r2SCAN+rVV10//rev-vdW-DF2 gives SiC adsorbate on Mo₃Si(110), Si-terminated (remark: the same calculation in rev-vdW-DF2 missed its lab check) a formation energy (against CH4(g), SiH4(g) and H2(g)) of 1.67 eV.
DFT (r2SCAN) predicts that diffusion of aluminum-site yttrium via aluminum vacancies in sapphire (Al₂O₃) (path: the lowest for long-range travel, charge -3) (remark: a rival form or path lies close; not checked against measurements) has a migration volume (positive if pressure raises the barrier) of 5.3 Å³, a slope of the migration barrier with tensile biaxial strain in the (001) plane of -81 meV/%, a slope of the migration barrier with tensile strain under uniaxial stress along [100] (minimum over orientations) of -273 meV/% and a slope of the migration barrier with tensile strain under uniaxial stress along [100] (maximum over orientations) of 117 meV/%.
rev-vdW-DF2//PBE0-D3(BJ) predicts that the gas-phase reaction Al(EtCp)(CH3)2 → Al(EtCp) + C2H6 (remark: not checked against measurements) has a reaction enthalpy at 298 K of 38.9 kJ/mol.
transition-state theory on r2SCAN+rVV10 predicts that the reaction Si-N + H2O → Si-OH + H-N of one molecule with one Si-N bond in non-crystalline SiCN hydrogenated to 39 at.% H (cell formula Si₃₆N₂₂C₂₈H₅₄) (at one 1.79 Å bond picked for a low product, with the attacked Si bonded to 4 N, and the leaving N to 3 Si at angles of 112° and 127° to the bond) (remark: not checked against measurements; the glass is a bond-switching model; no tunnelling or back reaction) has a log10 of the prefactor in s⁻¹ (including the zero-point term, 900 °C) of 13.5.
rev-vdW-DF2 predicts that the reaction SiClI3* → SiClI2* + I* on Si-terminated MnP-type RhSi(011) (axes b < a < c) (remark: this method missed its lab check; a reactant or product has no intact minimum; further bonds break past the saddle) has an activation barrier from the adsorbed reactant of 0.00 eV and an energy of the transition state relative to the gas-phase reactant of -0.96 eV.
r2SCAN+rVV10 predicts that antipolar o-ZrO₂ (Pbca) containing 6.25% Y and 3.12% Ti on a cation basis plus compensating V_O on 1.56% of the O sublattice (stress-free, one quasi-random Zr29Y2TiO63 cell) has an effective coordination number of O of 3.4 and a mean bond length of O of 2.140 Å.
LAK on r2SCAN geometries predicts that an O atom (bonded to 1 In, 1 Ga and 2 Zn; 3.45 Å from the defect) at interstitial H (charge +1; as a hydroxyl; nearest metals Zn at 2.6 Å, Ga at 2.7 Å, Zn at 2.8 Å, Zn at 2.8 Å and In at 2.9 Å) in amorphous InGaZnO_x (In/Ga/Zn molar ratio 5/1/6) (remark: such values missed their lab check; a learned potential made the glass) has a quadrupole coupling C_Q of ¹⁷O of -1.96 MHz.
r2SCAN+rVV10 gives diethyl disulfide adsorbed on methylated amorphous SiO₂ with 2.8 Si-CH₃/nm² and 1.4 OH/nm² (model of SiOCH) (1.45 nm² cell) (remark: one patch of a glass that a learned potential made; the slab may have a lower form) a shortest distance from the molecule's S to the surface's H of 2.23 Å and a net Bader charge of the adsorbed molecule of 0.06 e.
scalar-relativistic r2SCAN predicts that an isolated pair of neutral N and Cl atoms (lowest electronic state found, positive if the Cl end is positive) has a dipole moment (0.35 Å apart) of -4.63 D, a dipole moment (0.4 Å apart) of -4.57 D, a dipole moment (0.45 Å apart) of -4.55 D, a dipole moment (0.5 Å apart) of -4.56 D, a dipole moment (0.6 Å apart) of -2.64 D and a dipole moment (0.7 Å apart) of -0.05 D.
r2SCAN-D4//PBE0-D3(BJ) predicts that the gas-phase reaction Mo((CH3)3CN)2(N(CH3)2)2 → Mo(CH3C(CH3)N)((CH3)3CN)(N(CH3)2)2 + CH3 (remark: not checked against measurements) has a reaction enthalpy at 298 K of 238.4 kJ/mol.
DFT (PBEsol) gives As substituting for Si at the coincidence interface of C54 TiSi2(001) with Ti-terminated TiN(111) (one solute atom per 1.38 nm², matched at 7:19 surface cells, rotated by 4.2°, TiN strained by -3.1% and -3.6%, with a the shortest axis and c the longest) (remark: not checked against measurements; an idealized interface, with no sites tried inside the TiN; the host has moments that may be an artifact; the interface was relaxed in a higher electronic state) a segregation energy from a substitutional site in bulk TiSi2 (negative if bound) (most stable site) of -0.38 eV.
transition-state theory with Eckart tunneling on ωB97M-V//ωB97X-D3(BJ) gives the gas-phase ligand-transfer reaction between WO₂Cl₂ and SiH₃N(CH₃)₂ that yields WO₂(N(CH₃)₂)Cl and SiH₃Cl (remark: not checked against measurements) a log10 of the reaction probability per collision (100 °C, high-pressure limit) of -8.4, a log10 of the reaction probability per collision (200 °C, high-pressure limit) of -8.1, a log10 of the reaction probability per collision (300 °C, high-pressure limit) of -7.8 and a log10 of the reaction probability per collision (400 °C, high-pressure limit) of -7.6.
PBE0-D3(BJ) on r2SCAN+rVV10 geometries predicts that the reaction P-O + HF → P-F + H-O of one molecule with one P-O bond in BPSG with an atomic ratio B:P:Si = 3:2:14 (modeled as Si₂₈B₆P₄O₇₅) (at one 1.56 Å bond picked for a low transition state, with the attacked P bonded to 4 O, and the leaving O to 1 P and 1 Si at an angle of 147° to the bond) (remark: the same calculation in r2SCAN+rVV10 missed its lab check on reaction energies; the glass is a bond-switching model) has a reaction energy (from the free gas and the empty glass, negative if favourable) of -0.43 eV.
transition-state theory on r2SCAN+rVV10 gives the reaction Al-N + H2 → Al-H + H-N of one molecule with one Al-N bond in glassy AlN (at one 2.04 Å bond picked for a low transition state, with the attacked Al bonded to 4 N, and the leaving N to 4 Al at angles of 87°, 114° and 116° to the bond) (remark: not checked against measurements; a learned potential made the glass; no tunnelling or back reaction) a log10 of the prefactor in s⁻¹ (including the zero-point term, 25 °C) of 12.1, a log10 of the prefactor in s⁻¹ (including the zero-point term, 400 °C) of 12.2 and a log10 of the prefactor in s⁻¹ (including the zero-point term, 900 °C) of 12.1.
HSE06 on r2SCAN geometries gives an O atom (bonded to 2 In and 2 Zn; 3.40 Å from the defect) at interstitial H (charge -1; as a hydroxyl; nearest metals Zn at 2.3 Å, Ga at 2.5 Å, In at 2.5 Å, Zn at 2.7 Å and Ga at 2.8 Å) in amorphous InGaZnO_x (In/Ga/Zn molar ratio 4/1/1) (remark: such values missed their lab check; a learned potential made the glass; it may ionize in a larger cell; metals trap two of the electrons, and in HSE06 such forms are almost never as stable as charge +1) a quadrupole coupling C_Q of ¹⁷O of 1.42 MHz.
optB88-vdW//rev-vdW-DF2 gives the reaction Ru(Me-amd)2(CO)2(g) + 2 H2O(g) → Ru(s) + 2 CH3NC(CH3)NCH2(g) + 2 CO2(g) + 3 H2(g) (Me-amd: N,N'-dimethylacetamidinate) (remark: this method missed its lab check, putting depositions too far uphill) an electronic reaction energy of 3.12 eV, a reaction free energy with each gas at 1 bar (200 °C) of 0.04 eV, a reaction free energy with each gas at 1 bar (300 °C) of -0.46 eV and a reaction free energy with each gas at 1 bar (400 °C) of -0.96 eV.